Calculated properties

Calculations on RuNi in Pm-3m, No. 221 with r2SCAN yield an atomic volume of 12.1 Å³/atom.